First-principles data

[r2SCAN+rVV10] KTlGa2Cl8 (space group R-3): average QTAIM atomic volume of K = 22.3 Å^3, average QTAIM atomic volume of Tl = 32.6 Å^3, average QTAIM atomic volume of Ga = 10.8 Å^3, average QTAIM atomic volume of Cl = 32.8 Å^3
[r2SCAN+rVV10] thallium metaniobate (space group R-3): average QTAIM atomic volume of Tl = 28.1 Å^3, average QTAIM atomic volume of Nb = 9.2 Å^3, average QTAIM atomic volume of O = 14.9 Å^3
[r2SCAN+rVV10] ordered NaIn1.5Ga0.5Br3 (space group C2/m): average QTAIM atomic volume of Na = 9.7 Å^3, average QTAIM atomic volume of In = 30.9 Å^3, average QTAIM atomic volume of Ga = 24.1 Å^3, average QTAIM atomic volume of Br = 39.1 Å^3
[r2SCAN] palmierite-type barium orthovanadate: average QTAIM atomic volume of Ba = 23.1 Å^3, average QTAIM atomic volume of V = 7.4 Å^3, average QTAIM atomic volume of O = 15.3 Å^3
[r2SCAN] Zr2TiNi (space group P4mm): average QTAIM atomic volume of Zr = 20.2 Å^3, average QTAIM atomic volume of Ti = 13.3 Å^3, average QTAIM atomic volume of Ni = 18.7 Å^3
[r2SCAN+rVV10] Ni5RhTe12 (space group C2/m): average QTAIM atomic volume of Ni = 12.3 Å^3, average QTAIM atomic volume of Rh = 17.7 Å^3, average QTAIM atomic volume of Te = 29.0 Å^3
[r2SCAN+U] Fe7O8 (space group P-1): average QTAIM atomic volume of Fe = 8.7 Å^3, average QTAIM atomic volume of O = 12.1 Å^3
[r2SCAN] SrLaNi4 (space group F-43m): average QTAIM atomic volume of Sr = 15.7 Å^3, average QTAIM atomic volume of La = 20.3 Å^3, average QTAIM atomic volume of Ni = 15.5 Å^3
[r2SCAN+rVV10] CsBiGeS4 (space group P2_1/c): average QTAIM atomic volume of Cs = 38.5 Å^3, average QTAIM atomic volume of Bi = 22.1 Å^3, average QTAIM atomic volume of Ge = 12.2 Å^3, average QTAIM atomic volume of S = 31.3 Å^3
[r2SCAN] ordered Mg0.625Zn0.375 (space group I4/mmm): average QTAIM atomic volume of Mg = 9.1 Å^3, average QTAIM atomic volume of Zn = 34.5 Å^3
[r2SCAN+rVV10] boron fluoride oxide (space group Cm): average QTAIM atomic volume of B = 1.5 Å^3, average QTAIM atomic volume of O = 16.9 Å^3, average QTAIM atomic volume of F = 14.5 Å^3
[r2SCAN] L12 NbRh3: average QTAIM atomic volume of Nb = 11.9 Å^3, average QTAIM atomic volume of Rh = 15.3 Å^3
[r2SCAN] WMo14Al (space group P4/mmm): average QTAIM atomic volume of W = 16.8 Å^3, average QTAIM atomic volume of Mo = 15.9 Å^3, average QTAIM atomic volume of Al = 9.5 Å^3
[r2SCAN] Ta5Mn6Al (space group Immm): average QTAIM atomic volume of Ta = 14.4 Å^3, average QTAIM atomic volume of Mn = 14.2 Å^3, average QTAIM atomic volume of Al = 8.7 Å^3
[r2SCAN] BaSr2Pd2 (space group P4/mbm): average QTAIM atomic volume of Ba = 36.9 Å^3, average QTAIM atomic volume of Sr = 22.6 Å^3, average QTAIM atomic volume of Pd = 37.4 Å^3
[r2SCAN] Ta2CoP (space group Amm2): average QTAIM atomic volume of Ta = 14.1 Å^3, average QTAIM atomic volume of Co = 12.7 Å^3, average QTAIM atomic volume of P = 16.0 Å^3
[r2SCAN+rVV10] Ba6BiTe2At3 (space group C2/m): average QTAIM atomic volume of Ba = 31.5 Å^3, average QTAIM atomic volume of Bi = 60.9 Å^3, average QTAIM atomic volume of Te = 55.6 Å^3, average QTAIM atomic volume of At = 59.0 Å^3
[r2SCAN+rVV10] C11H8Cl2N2OZn (space group C2/c): average QTAIM atomic volume of N = 12.8 Å^3, average QTAIM atomic volume of H = 6.2 Å^3, average QTAIM atomic volume of Zn = 11.8 Å^3, average QTAIM atomic volume of C = 9.8 Å^3, average QTAIM atomic volume of O = 17.2 Å^3, average QTAIM atomic volume of Cl = 34.0 Å^3
[r2SCAN] La2Pd4Au2Ge (space group I4/mmm): average QTAIM atomic volume of La = 20.7 Å^3, average QTAIM atomic volume of Pd = 20.2 Å^3, average QTAIM atomic volume of Au = 23.1 Å^3, average QTAIM atomic volume of Ge = 14.5 Å^3
[r2SCAN] CaMg4Pd2 (space group P42/mnm): average QTAIM atomic volume of Ca = 15.7 Å^3, average QTAIM atomic volume of Mg = 8.7 Å^3, average QTAIM atomic volume of Pd = 48.4 Å^3
[r2SCAN] antiperovskite Lu3InN: average QTAIM atomic volume of Lu = 16.3 Å^3, average QTAIM atomic volume of In = 37.8 Å^3, average QTAIM atomic volume of N = 14.3 Å^3
[r2SCAN] YFe5Al7 (space group Imm2): average QTAIM atomic volume of Y = 14.8 Å^3, average QTAIM atomic volume of Fe = 18.1 Å^3, average QTAIM atomic volume of Al = 11.9 Å^3
[r2SCAN+rVV10] Rb3TeS2 (space group P-62m): average QTAIM atomic volume of Rb = 30.5 Å^3, average QTAIM atomic volume of Te = 52.5 Å^3, average QTAIM atomic volume of S = 37.8 Å^3
[r2SCAN] CaFeCoAs2 (space group I-4m2): average QTAIM atomic volume of Ca = 14.0 Å^3, average QTAIM atomic volume of Fe = 12.7 Å^3, average QTAIM atomic volume of Co = 13.3 Å^3, average QTAIM atomic volume of As = 24.0 Å^3